NaLi2S in P-3m1, No. 164 was studied in PBEsol, where its resistivity at 300 K of a square wire 8 nm wide equals 46.7 μΩ cm.
Ni3HgBiS2 in R-3m, No. 166 was studied in PBEsol, where its resistivity at 300 K of a square wire 8 nm wide equals 41.8 μΩ cm.
SrCo2GeSi in I4mm, No. 107 was studied in PBEsol, where its resistivity at 300 K of a square wire 8 nm wide equals 25.2 μΩ cm.
Within PBEsol, HfNbMo4 in P4/mmm, No. 123 is found to have a resistivity at 300 K of a square wire 8 nm wide of 13.9 μΩ cm.
RuO2 in P42/mnm was studied in PBEsol, where its resistivity at 300 K of a square wire 8 nm wide equals 56.8 μΩ cm.
LaZrN2 in P63/mmc, No. 194 was studied in PBEsol, where its resistivity at 300 K of a square wire 8 nm wide equals 29.0 μΩ cm.
TiNb2B2 in P4/mbm, No. 127 was studied in PBEsol, where its resistivity at 300 K of a square wire 8 nm wide equals 30.0 μΩ cm.
Within PBEsol, Nb2SnSb3 in Fmm2 is found to have a resistivity at 300 K of a square wire 8 nm wide of 58.2 μΩ cm.
Within PBEsol, ScNi2Zn in Fm-3m is found to have a resistivity at 300 K of a square wire 8 nm wide of 19.4 μΩ cm.
Within PBEsol, ScHfC2 in R-3m, No. 166 is found to have a resistivity at 300 K of a square wire 8 nm wide of 18.8 μΩ cm.
Within PBEsol, KSrAu2Sb2 in P-3m1, No. 164 is found to have a resistivity at 300 K of a square wire 8 nm wide of 26.1 μΩ cm.
Within PBEsol, SrAgCd in Imm2, No. 44 is found to have a resistivity at 300 K of a square wire 8 nm wide of 24.0 μΩ cm.
Within PBEsol, ZrGaAl2 in I4/mmm, No. 139 is found to have a resistivity at 300 K of a square wire 8 nm wide of 26.6 μΩ cm.
SrH in P-3m1 was studied in PBEsol, where its resistivity at 300 K of a square wire 8 nm wide equals 78.0 μΩ cm.
Zr2Nb5Zn in P4/mmm was studied in PBEsol, where its resistivity at 300 K of a square wire 8 nm wide equals 35.2 μΩ cm.
Within PBEsol, WNiPt in Imm2, No. 44 is found to have a resistivity at 300 K of a square wire 8 nm wide of 15.3 μΩ cm.
Within PBEsol, SrZnGe in P63/mmc is found to have a resistivity at 300 K of a square wire 8 nm wide of 131.8 μΩ cm.
LiBaAuSb2 in P4/nmm was studied in PBEsol, where its resistivity at 300 K of a square wire 8 nm wide equals 54.1 μΩ cm.
Within PBEsol, La2Ni2I in Ama2, No. 40 is found to have a resistivity at 300 K of a square wire 8 nm wide of 89.2 μΩ cm.
ZrBe2 in P63/mmc, No. 194 was studied in PBEsol, where its resistivity at 300 K of a square wire 8 nm wide equals 63.4 μΩ cm.
Within PBEsol, YAl2Ge2 in P-3m1, No. 164 is found to have a resistivity at 300 K of a square wire 8 nm wide of 21.2 μΩ cm.
Within PBEsol, Pd5CdP in P4/mmm is found to have a resistivity at 300 K of a square wire 8 nm wide of 21.2 μΩ cm.
Within PBEsol, ThNiAl in P-62m, No. 189 is found to have a resistivity at 300 K of a square wire 8 nm wide of 42.3 μΩ cm.
Within PBEsol, ZrGa3 in Pm-3m, No. 221 is found to have a resistivity at 300 K of a square wire 8 nm wide of 21.9 μΩ cm.
Pt2CuZn in P4/mmm was studied in PBEsol, where its resistivity at 300 K of a square wire 8 nm wide equals 15.6 μΩ cm.
rock-salt YP in Fm-3m, No. 225 was studied in PBEsol, where its resistivity at 300 K of a square wire 8 nm wide equals 66.7 μΩ cm.
Within PBEsol, Y2RhH2 in I4/mmm is found to have a resistivity at 300 K of a square wire 8 nm wide of 19.4 μΩ cm.
Within PBEsol, Pd3InH in Pm-3m, No. 221 is found to have a resistivity at 300 K of a square wire 8 nm wide of 62.7 μΩ cm.
Ti4CdInC2 in P-6m2, No. 187 was studied in PBEsol, where its resistivity at 300 K of a square wire 8 nm wide equals 17.7 μΩ cm.
Li4Ni5Al9 in P-3m1, No. 164 was studied in PBEsol, where its resistivity at 300 K of a square wire 8 nm wide equals 19.2 μΩ cm.
Within PBEsol, Nb3Bi2 in I4/mmm, No. 139 is found to have a resistivity at 300 K of a square wire 8 nm wide of 33.1 μΩ cm.
Within PBEsol, LuRh2Sn in I4/mmm, No. 139 is found to have a resistivity at 300 K of a square wire 8 nm wide of 9.6 μΩ cm.